| formula | theory | remark | result |
|---|---|---|---|
| single Li atom on freestanding 1H-WSe₂ monolayer with one Se vacancy in the top Se layer | r2SCAN+rVV10 | this method missed its lab check; the path crosses beside the opening | energy relative to the free atom (at the transition state for passing through) 1.48 eV; energy relative to bulk Li (at the transition state for passing through) 3.10 eV; energy relative to an adatom on the pristine sheet (at the transition state for passing through) 2.68 eV |
| K adatom on a free-standing 1H-WSe₂ monolayer with a V_Se2 column vacancy (top and bottom Se of the same column missing) | r2SCAN+rVV10 | this method missed its lab check; the top is a crossing of two electronic states; the highest hop lies on one face, not in the crossing | energy relative to the free atom (at the transition state for passing through) 3.64 eV; energy relative to bulk K (at the transition state for passing through) 4.56 eV; energy relative to an adatom on the pristine sheet (at the transition state for passing through) 4.86 eV |
| Re single atom on pristine InSe monolayer, free-standing | RPBE on r2SCAN+rVV10 geometries | the same calculation in r2SCAN+rVV10 missed its lab check; may not be converged; a second code binds it more weakly | energy relative to the free atom (at the transition state for passing through) 0.01 eV |
| one Ni atom on free-standing monolayer 1H-MoS2 with two S vacancies, one in each face and as close as they can be, at 6% biaxial tension | rev-vdW-DF2 on r2SCAN+rVV10 geometries | the same calculation in r2SCAN+rVV10 missed its lab check; the saddle is unconfirmed; a lower path may be missing | energy relative to the free atom (at the transition state for passing through) -5.05 eV; energy relative to an adatom on the pristine sheet (at the transition state for passing through) -1.36 eV |
| one Hf atom on a free-standing octahedral (1T) PtSe₂ monolayer missing one Se atom from the upper face and a nearest Se atom from the lower face | RPBE on r2SCAN+rVV10 geometries | the same calculation in r2SCAN+rVV10 missed its lab check | energy relative to the free atom (at the transition state for passing through) -6.03 eV |
| Y single atom on pristine InSe monolayer, free-standing | RPBE on r2SCAN+rVV10 geometries | the same calculation in r2SCAN+rVV10 missed its lab check; may not be converged | energy relative to the free atom (at the transition state for passing through) -1.20 eV |
| isolated F atom on suspended monolayer h-BN with one B monovacancy | r2SCAN+rVV10 | not checked against measurements; roughly relaxed, and needn't be a minimum or a saddle | energy relative to the free atom (held at the neck of the widest channel) -1.78 eV |
| one Ru atom on a free-standing octahedral (1T) PtSe₂ monolayer missing one Se atom from the upper face and a nearest Se atom from the lower face | HSE06+rVV10 on r2SCAN+rVV10 geometries | the same calculation in r2SCAN+rVV10 missed its lab check | energy relative to the free atom (at the transition state for passing through) -3.46 eV; energy relative to an adatom on the pristine sheet (at the transition state for passing through) -0.92 eV |
| single Li atom on suspended single-layer GaSe with one V_Se in the top face | r2SCAN+rVV10 | this method missed its lab check | energy relative to the free atom (at the transition state for passing through) -1.04 eV; energy relative to bulk Li (at the transition state for passing through) 0.58 eV; energy relative to an adatom on the pristine sheet (at the transition state for passing through) -0.05 eV |
| Ir single atom + 21.8° 5/7 tilt GB (N-N bonds) in free-standing h-BN monolayer | r2SCAN+rVV10 | this method missed its lab check; the highest hop lies on one face, not in the crossing | energy relative to the free atom (at the transition state for passing through) -0.16 eV; energy relative to bulk Ir (at the transition state for passing through) 7.43 eV; energy relative to an adatom on the pristine sheet (at the transition state for passing through) 0.91 eV |
| one B atom on free-standing pristine monolayer h-BN | r2SCAN+rVV10 | r2SCAN+rVV10 missed the one such barrier measured; bonds of the sheet break open; changing places with one of the sheet's atoms may be far easier | energy relative to the free atom (at the transition state for passing through) 1.26 eV |
| Pt (single atom) / free-standing pristine 1L 1T-PtSe₂ | rev-vdW-DF2 on r2SCAN+rVV10 geometries | the same calculation in r2SCAN+rVV10 missed its lab check | energy relative to the free atom (at the transition state for passing through) -2.05 eV |
| single Sn atom on freestanding pristine monolayer 1H-MoTe₂ | r2SCAN+rVV10 | this method missed its lab check; the top is a crossing of two electronic states | energy relative to the free atom (at the transition state for passing through) 1.16 eV; energy relative to bulk Sn (at the transition state for passing through) 4.55 eV |
| Zn (single atom) / free-standing pristine 1L 1T-HfS₂ | RPBE on r2SCAN+rVV10 geometries | the same calculation in r2SCAN+rVV10 missed its lab check; may not be converged | energy relative to the free atom (at the transition state for passing through) 3.83 eV |
| one K atom on a free-standing octahedral (1T) SnS₂ monolayer missing one S atom from the upper face and a nearest S atom from the lower face | rev-vdW-DF2 on r2SCAN+rVV10 geometries | the same calculation in r2SCAN+rVV10 missed its lab check; the highest hop lies on one face, not in the crossing | energy relative to the free atom (at the transition state for passing through) -1.29 eV; energy relative to an adatom on the pristine sheet (at the transition state for passing through) 1.36 eV |
| single Re atom on freestanding pristine monolayer 1H-WSe₂ | rev-vdW-DF2 on r2SCAN+rVV10 geometries | the same calculation in r2SCAN+rVV10 missed its lab check; a second code binds it more weakly | energy relative to the free atom (at the transition state for passing through) -0.93 eV |